compound	space group	case	theory	result
CuPt2S4	I4_1/amd, tetragonal	-	HSE06	calculated band gap 0.00 eV
Ca3Si2O7	Ima2, orthorhombic	-	r²SCAN	magnetic moment 0.00 μB per atom
Sc4GaTe3	P2/c, monoclinic	-	r2SCAN+rVV10	calculated band gap 0.00 eV
Mn4FeAl5(105)	P4/mmm, tetragonal	-	r²SCAN	work function 4.62 eV
ZnAlAsS	R3m, rhombohedral	-	a search for surface states (r2SCAN)	calculated reach of empty surface states into the gap 0.00 eV; calculated reach of filled surface states into the gap 0.00 eV; calculated part of the gap that surface states fill 0.00 eV
ZnInGeAs3	C222_1, orthorhombic	-	r²SCAN	magnetic moment 0.00 μB per atom
Pr2CoSn4	Amm2	-	r2SCAN+rVV10	formation energy -0.62 eV per atom
Sr2NiMoO6	I4/m, tetragonal	-	r2SCAN+U, with faces that a learned potential relaxed and DFT didn't	formation energy of a 5 nm particle, from slabs that a learned potential relaxed and DFT didn't -2.375 eV per atom
MoAl15C8	P3m1	-	r²SCAN	formation energy 0.04 eV per atom
NaAlMo2O8(001)	C2/c, monoclinic	atoms: as cut, against: CdTe	band alignment (HSE06, as a correction to r2SCAN+rVV10)	barrier for electrons from CdTe by HSE06 1.97 eV; barrier for holes from CdTe by HSE06 1.78 eV; limiting barrier from CdTe by HSE06 1.78 eV
SrO3	Aea2, orthorhombic	-	r2SCAN+rVV10	bulk modulus 69 GPa
ordered ZnTe0.5S0.5	I-42d, tetragonal	-	HSE06	calculated least direct gap 2.57 eV
Ag2SnTe2Se	Cmc2_1, orthorhombic	-	HSE06 with spin-orbit coupling where it matters, at 300 K	density-of-states mass of the holes in HSE06 0.67 mₑ
ordered Mg0.5Cd0.25Zn0.25O(110)	I-42m, tetragonal	-	r²SCAN	surface energy 1.27 J/m²
Gd3Sc2Al3O12	P1, triclinic	-	r²SCAN	shear modulus 106 GPa; Young's modulus 270 GPa
Ca2H3Br	P-3m1, trigonal	-	GLLB-SC	calculated excess of the least direct gap over the band gap in GLLB-SC 0.31 eV